DFT results

N on B's site next to a vacancy of B in h-BN (space group P63/mmc) (at the measured lattice, charge +1, spin 1, about C2v symmetry, nucleus: B with 3 N at 1.42 to 1.44 Å, 2.5 Å from the atom with the most spin, mean of 2 alike) was studied in HSE, where its boron-11 quadrupole coupling constant (QCC) equals 3.59 MHz, its EFG asymmetry parameter η equals 0.22, its local spin population from Voronoi analysis equals 0.021 electrons and its integrated p spin density inside the atomic PAW sphere equals 0.008 electrons.
Within transition-state theory on HSE06-D3(BJ)//r2SCAN+rVV10 with a ωB97M-V cluster correction, the reaction N-Zr(NEtMe)3* + N2H4 → N-Zr(NEtMe)2(NHNH2)* + HNEtMe (co-reactant's ligand exchange; following N-H* + Zr(NEtMe)4 → N-Zr(NEtMe)3* + HNEtMe; the grafted Zr is bonded to one NH and one NH2 of the surface) on β-Si3N4(0001) functionalized with 6.0 NH2 and 6.0 NH per square nanometer (cell area 1.50 nm²) (remark: r2SCAN+rVV10 missed its lab check on barriers) is found to have a log10(k/s⁻¹) from the adsorbed state at 100 °C of -3.2, a log10(k/s⁻¹) from the adsorbed state at 200 °C of 0.2, a log10(k/s⁻¹) from the adsorbed state at 300 °C of 2.4 and a log10(k/s⁻¹) from the adsorbed state at 400 °C of 4.0.
Hf-site Y complexed with Hf-site Zr in monoclinic hafnium oxide (charge +1, spin 1, about C1 symmetry, nucleus: Y with 7 O at 2.16 to 2.37 Å, part of the defect, 2.37 Å from the atom with the most spin) was studied in HSE (remark: the isotropic part lacks core polarization), where its isotropic HFCC of ⁸⁹Y equals 2.29 MHz and its A_dip(⁸⁹Y) (A∥ = A_iso + 2A_dip) equals 0.21 MHz.
interstitial hydrogen in amorphous indium tin oxide (In:Sn = 9:1) (q = -1, hydroxyl site: O coordinated by In (2.09 Å), In (2.16 Å), next O 1.53 Å away from H) was studied in r²SCAN (remark: a learned potential made the glass; this method's wavenumbers just missed their lab check), where its harmonic vibrational frequency of the O-H stretch equals 2955 cm-1, its O-H bond length equals 1.001 Å and its Bader net charge on hydrogen equals 0.61 e.